First-principles data

An O atom (bonded to 4 In; 3.65 Å from the defect) at an O vacancy holding one H (charge +1; as H on metal; the missing O was bonded to 1 In and 2 Zn; nearest metals Zn at 1.9 Å, In at 1.9 Å, Zn at 2.4 Å, In at 3.4 Å and In at 3.5 Å) in amorphous In-Zn oxide (In:Zn = 2:1) was studied in r2SCAN (remark: such values missed their lab check; a learned potential made the glass), where its NQCC C_Q for ¹⁷O equals 2.19 MHz and its asymmetry parameter of the nuclear quadrupole interaction equals 0.52.
Within r²SCAN with semicore states, an O atom (bonded to 3 Ga and 1 Zn at 1.89 to 2.41 Å) in amorphous Ga-Zn oxide (Ga:Zn = 2:1) (defect-free, quenched sample 7) (remark: such values missed their lab check; a learned potential made the glass) is found to have a NQCC C_Q for ¹⁷O of 3.45 MHz.
Within LAK on r²SCAN geometries, an O atom (bonded to 1 In and 3 Zn; 2.75 Å from the defect) at interstitial H (charge +1; as a hydroxyl; nearest metals Zn at 2.4 Å, In at 2.5 Å, Zn at 2.5 Å, In at 2.6 Å and Zn at 3.0 Å) in In-Zn-O in the amorphous phase (In:Zn at. ratio 1:3) (remark: such values missed their lab check; a learned potential made the glass) is found to have a NQCC C_Q for ¹⁷O of -2.50 MHz.
Within LAK on r²SCAN geometries, an O atom (bonded to 2 In and 2 Zn; 3.71 Å from the defect) at interstitial H (charge +1; as a hydroxyl; nearest metals In at 2.4 Å, Zn at 2.4 Å, In at 2.7 Å, Zn at 2.7 Å and In at 2.7 Å) in amorphous In-Zn oxide (In:Zn = 1:1) (remark: such values missed their lab check; a learned potential made the glass) is found to have a NQCC C_Q for ¹⁷O of -3.45 MHz.
An O atom (bonded to 3 Ga; to 1 In and 3 Ga without the defect; 2.57 Å from the defect) at interstitial H (charge -1; as H on metal; nearest metals In at 1.8 Å, In at 2.0 Å, Ga at 2.7 Å, Ga at 2.9 Å and Ga at 3.0 Å) in amorphous In-Ga oxide (In:Ga = 1:2) was studied in r2SCAN (remark: such values missed their lab check; a learned potential made the glass; usually not the lowest form at this charge), where its NQCC C_Q for ¹⁷O equals 3.84 MHz and its asymmetry parameter of the nuclear quadrupole interaction equals 0.36.
Within LAK on r²SCAN geometries, an O atom (bonded to 1 In, 2 Ga and 1 Zn; to 1 In, 1 Ga and 1 Zn without the defect; 3.75 Å from the defect) at interstitial H (charge -1; as a hydroxyl; nearest metals Ga at 2.6 Å, Ga at 2.6 Å, Ga at 2.8 Å, Ga at 3.4 Å and Zn at 3.4 Å) in amorphous multicomponent oxide with In, Ga and Zn cations in a mole ratio of 2:3:1 (remark: such values missed their lab check; a learned potential made the glass; it may ionize in a larger cell; metals trap two of the electrons, and in HSE06 such forms are almost never as stable as charge +1; the sign means little, as η is near 1) is found to have a NQCC C_Q for ¹⁷O of -2.84 MHz.
Within HSE06 on r²SCAN geometries, an O atom (bonded to 2 In and 1 Ga; 3.29 Å from the defect) at interstitial H (charge -1; as H on metal; nearest metals Zn at 1.6 Å, In at 2.0 Å, In at 2.7 Å, Ga at 3.1 Å and In at 3.4 Å) in amorphous multicomponent oxide with In, Ga and Zn cations in a mole ratio of 3:1:1 (remark: such values missed their lab check; a learned potential made the glass; usually not the lowest form at this charge) is found to have a NQCC C_Q for ¹⁷O of 5.78 MHz.
Within HSE06 on r²SCAN geometries, an O atom (bonded to 2 In and 1 Ga; 3.61 Å from the defect) at an O vacancy (charge +2; the missing O was bonded to 3 In; nearest metals In at 2.0 Å, In at 2.3 Å, In at 2.4 Å, Ga at 3.1 Å and Ga at 3.4 Å) in amorphous multicomponent oxide with In, Ga and Zn cations in a mole ratio of 3:2:1 (remark: such values missed their lab check; a learned potential made the glass) is found to have a NQCC C_Q for ¹⁷O of 5.73 MHz.
Within r²SCAN with semicore states, an O atom (bonded to 4 In at 2.10 to 2.21 Å) in amorphous In-Ga-Zn oxide (In:Ga:Zn = 10:1:1) (defect-free, quenched sample 5) (remark: such values missed their lab check; a learned potential made the glass; the sign means little, as η is near 1) is found to have a NQCC C_Q for ¹⁷O of -2.21 MHz.
Within r²SCAN with semicore states, an O atom (bonded to 2 In and 1 Ga at 1.84 to 2.14 Å) in amorphous In-Ga oxide (In:Ga = 3:1) (defect-free, quenched sample 8) (remark: such values missed their lab check; a learned potential made the glass) is found to have a NQCC C_Q for ¹⁷O of 6.19 MHz.
An O atom (bonded to 3 In and 1 Zn; 3.81 Å from the defect) at an O vacancy (charge 0; the missing O was bonded to 1 Ga and 3 Zn; nearest metals Zn at 1.5 Å, Ga at 1.6 Å, Zn at 2.0 Å, Zn at 2.7 Å and Zn at 3.5 Å) in amorphous multicomponent oxide with In, Ga and Zn cations in a mole ratio of 1:3:6 was studied in HSE06 on r²SCAN geometries (remark: such values missed their lab check; a learned potential made the glass), where its NQCC C_Q for ¹⁷O equals 5.15 MHz.
Within r2SCAN, an O atom (bonded to 2 In and 2 Ga; 3.53 Å from the defect) at an O vacancy (charge 0; the missing O was bonded to 1 In and 3 Ga; nearest metals Ga at 1.4 Å, In at 2.0 Å, Ga at 2.3 Å, Ga at 2.6 Å and Ga at 3.5 Å) in amorphous multicomponent oxide with In, Ga and Zn cations in a mole ratio of 1:2:1 (remark: such values missed their lab check; a learned potential made the glass; the sign means little, as η is near 1) is found to have a NQCC C_Q for ¹⁷O of -1.81 MHz and an asymmetry parameter of the nuclear quadrupole interaction of 0.97.
Within LAK on r²SCAN geometries, an O atom (bonded to 3 Ga at 1.83 to 1.90 Å) in amorphous In-Ga-Zn oxide (In:Ga:Zn = 1:4:1) (defect-free, quenched sample 5) (remark: such values missed their lab check; a learned potential made the glass) is found to have a NQCC C_Q for ¹⁷O of 5.22 MHz.
Within HSE06 on r²SCAN geometries, an O atom (of a hydroxyl; neighbours Zn at 1.97 Å (which has 4 O), Zn at 2.13 Å (4 O), In at 2.30 Å (5 O); H at 1.006 Å; 1.01 Å from the defect) at interstitial H (charge -1; as a hydroxyl; nearest metals Zn at 2.3 Å, Zn at 2.3 Å, Zn at 2.5 Å, Zn at 2.5 Å and In at 2.6 Å) in In-Zn-O in the amorphous phase (In:Zn at. ratio 1:5) (remark: such values missed their lab check; a learned potential made the glass; it may ionize in a larger cell; metals trap two of the electrons, and in HSE06 such forms are almost never as stable as charge +1) is found to have a NQCC C_Q for ¹⁷O of -3.46 MHz and an asymmetry parameter of the nuclear quadrupole interaction of 0.33.
An O atom (bonded to 4 Zn; 3.11 Å from the defect) at interstitial H (charge -1; as H on metal; nearest metals Zn at 1.6 Å, Zn at 1.8 Å, Zn at 2.7 Å, Zn at 3.0 Å and Ga at 3.1 Å) in amorphous multicomponent oxide with In, Ga and Zn cations in a mole ratio of 1:1:4 was studied in HSE06 on r²SCAN geometries (remark: such values missed their lab check; a learned potential made the glass; usually not the lowest form at this charge), where its NQCC C_Q for ¹⁷O equals -2.82 MHz.
Within r²SCAN with semicore states, an O atom (bonded to 4 Zn at 1.93 to 2.03 Å) in Ga-Zn-O in the amorphous phase (Ga:Zn at. ratio 1:2) (pristine structure from quench run 5) (remark: such values missed their lab check; a learned potential made the glass) is found to have a NQCC C_Q for ¹⁷O of 1.77 MHz.
An O atom (bonded to 1 In, 1 Ga and 2 Zn; 3.55 Å from the defect) at interstitial H (charge -1; as a hydroxyl; nearest metals Ga at 2.4 Å, Zn at 2.5 Å, In at 2.6 Å, Zn at 2.8 Å and Zn at 2.8 Å) in amorphous multicomponent oxide with In, Ga and Zn cations in a mole ratio of 1:3:2 was studied in LAK on r²SCAN geometries (remark: such values missed their lab check; a learned potential made the glass; metals trap two of the electrons, and in HSE06 such forms are almost never as stable as charge +1), where its NQCC C_Q for ¹⁷O equals -2.21 MHz.
Within r2SCAN, an O atom (bonded to 2 Ga and 1 Zn; 3.98 Å from the defect) at an O vacancy (charge 0; the missing O was bonded to 3 Ga; nearest metals Ga at 1.5 Å, Ga at 1.7 Å, Ga at 2.4 Å, Ga at 3.1 Å and Ga at 3.4 Å) in Ga-Zn-O in the amorphous phase (Ga:Zn at. ratio 5:1) (remark: such values missed their lab check; a learned potential made the glass; the sign means little, as η is near 1) is found to have a NQCC C_Q for ¹⁷O of -5.17 MHz and an asymmetry parameter of the nuclear quadrupole interaction of 0.90.
An O atom (bonded to 2 In and 1 Zn at 1.96 to 2.14 Å) in amorphous In-Ga-Zn oxide (In:Ga:Zn = 5:1:3) (defect-free, quenched sample 6) was studied in LAK on r²SCAN geometries (remark: such values missed their lab check; a learned potential made the glass), where its NQCC C_Q for ¹⁷O equals 3.65 MHz.
An O atom (bonded to 2 In and 2 Zn; 2.78 Å from the defect) at an O vacancy (charge 0; the missing O was bonded to 5 Zn; nearest metals Zn at 1.7 Å, Zn at 1.8 Å, Zn at 2.0 Å, Zn at 2.1 Å and Zn at 2.5 Å) in In-Zn-O in the amorphous phase (In:Zn at. ratio 1:2) was studied in LAK on r²SCAN geometries (remark: such values missed their lab check; a learned potential made the glass; it may ionize in a larger cell), where its NQCC C_Q for ¹⁷O equals -1.44 MHz.
An O atom (bonded to 4 In; 3.48 Å from the defect) at interstitial H (charge -1; as a hydroxyl; nearest metals Zn at 2.5 Å, In at 2.7 Å, In at 2.9 Å, In at 2.9 Å and In at 3.1 Å) in In-Zn-O in the amorphous phase (In:Zn at. ratio 5:1) was studied in LAK on r²SCAN geometries (remark: such values missed their lab check; a learned potential made the glass; it may ionize in a larger cell; metals trap two of the electrons, and in HSE06 such forms are almost never as stable as charge +1; includes a lasting rearrangement of the glass), where its NQCC C_Q for ¹⁷O equals -2.25 MHz.
An O atom (bonded to 2 In and 2 Zn; 2.68 Å from the defect) at an O vacancy with one H 4.2 Å away (charge -1; as H on metal; the missing O was bonded to 2 In, 1 Ga and 1 Zn; the metals nearest to the vacant site are In at 1.6 Å, In at 2.0 Å, Zn at 2.2 Å, Ga at 3.3 Å and Ga at 3.4 Å) in amorphous InGaZnO$_4$ was studied in HSE06 on r²SCAN geometries (remark: such values missed their lab check; a learned potential made the glass; metals trap two of the electrons, and in HSE06 such forms are almost never as stable as charge +1; the sign means little, as η is near 1), where its NQCC C_Q for ¹⁷O equals -2.68 MHz.
Within LAK on r²SCAN geometries, an O atom (bonded to 1 In and 2 Zn; 3.04 Å from the defect) at an O vacancy holding two H (charge 0; as two H on metals; the missing O was bonded to 1 In, 1 Ga and 2 Zn; nearest metals In at 2.1 Å, Zn at 2.1 Å, Zn at 2.1 Å, Ga at 2.5 Å and Zn at 3.4 Å) in amorphous multicomponent oxide with In, Ga and Zn cations in a mole ratio of 1:1:2 (remark: such values missed their lab check; a learned potential made the glass) is found to have a NQCC C_Q for ¹⁷O of 3.81 MHz.
Within r2SCAN, an O atom (bonded to 1 Ga and 2 Zn; 2.72 Å from the defect) at an O vacancy holding one H (charge -1; as H on metal; the missing O was bonded to 2 Ga and 1 Zn; nearest metals Ga at 1.4 Å, Ga at 1.6 Å, Zn at 1.7 Å, Zn at 3.2 Å and Zn at 3.3 Å) in Ga-Zn-O in the amorphous phase (Ga:Zn at. ratio 1:5) (remark: such values missed their lab check; a learned potential made the glass; it may ionize in a larger cell; metals trap two of the electrons, and in HSE06 such forms are almost never as stable as charge +1; the sign means little, as η is near 1) is found to have a NQCC C_Q for ¹⁷O of 4.38 MHz and an asymmetry parameter of the nuclear quadrupole interaction of 0.92.